Simulation summary

crystal & symmetry & case & theory & remark & result \\
\hline
cubic Au1 Cu3 & Pm-3m & (111) coherent twin boundary, biaxially compressed by 2% in the plane & RPBE on r2SCAN geometries & not checked against measurements & fault energy 16.3 mJ/m² \\
cubic As1 Ga1 & F-43m & (111) ISF, 3% out-of-plane compression, with work against the resulting constant stress counted in the energy & LDA on r2SCAN geometries & not checked against measurements & fault energy 70.3 mJ/m² \\
cubic C & Fd-3m & (111) coherent twin boundary, stretched by 3% perpendicular to the plane, with the work term for that constant stress included & PBEsol on r2SCAN geometries & not checked against measurements & fault energy 12.3 mJ/m² \\
cubic Al1 As1 & F-43m & (111) lamella of four hexagonal-stacked layers, upper and lower faces combined & PBEsol on r2SCAN geometries & not checked against measurements & fault energy 40.4 mJ/m² \\
hexagonal C1 Si1 & P6₃mc & single-layer Shockley stacking fault, (4,2) in Zhdanov's notation, in the (0001) plane, 6H, Zhdanov sequence towards the Si face, in-plane biaxial tension, strain 2% & HSE06 on r2SCAN geometries & not checked against measurements & fault energy 1.8 mJ/m² \\
Rh & Fm-3m & intrinsic stacking fault on (111), under 2% tensile biaxial strain in the plane & LDA on r2SCAN geometries & not checked against measurements & fault energy 188 mJ/m² \\
hexagonal Ti & P6₃/mmc & I2 stacking fault on (0001), biaxially compressed by 2% in the plane & r2SCAN meta-GGA & not checked against measurements & fault energy 331 mJ/m² \\
hexagonal Ga1 N1 & P6₃mc & prism-plane stacking fault with (11-20) fault plane, displacement vector 1/2[1-101] & PBEsol on r2SCAN geometries & not checked against measurements & fault energy 964 mJ/m² \\
cubic B1 N1 & F-43m & extrinsic SF on (111) & r2SCAN meta-GGA & not checked against measurements & fault energy 189 mJ/m²; fault energy before relaxation 205 mJ/m² \\
InP & P63mc & extrinsic stacking fault on (0001) & PBEsol on r2SCAN geometries & not checked against measurements & fault energy -32.3 mJ/m² \\
Cu & Fm-3m & coherent twin boundary on (111), under 3% compressive strain along the plane's normal, counting the work against that constant stress & PBEsol on r2SCAN geometries & not checked against measurements & fault energy 28.8 mJ/m² \\
cubic Te1 Zn1 & F-43m & (110) antiphase boundary, offset in-plane from the ideal structure, fixed normal stress giving 3% compressive strain along the normal, incl. work against it & PBEsol on r2SCAN geometries & not checked against measurements & fault energy 1113 mJ/m² \\
cubic C1 Hf1 & Fm-3m & cation-centered coherent twin boundary (CTB) on (111) & RPBE on r2SCAN geometries & not checked against measurements & fault energy 811 mJ/m² \\
hexagonal In1 N1 & P6₃mc & extrinsic SF on (0001) & HSE06 on r2SCAN geometries & not checked against measurements & fault energy 152 mJ/m² \\
CdTe & F-43m & coherent twin boundary on (111), a rotation twin, with 2×10²⁰ free holes per cm³ & PBEsol on r2SCAN geometries & not checked against measurements & fault energy 6.0 mJ/m² \\
cubic As1 In1 & F-43m & (111) coherent twin boundary, rotation twin, n = 10×10²⁰ cm⁻³ & r2SCAN meta-GGA & not checked against measurements & fault energy 22.7 mJ/m² \\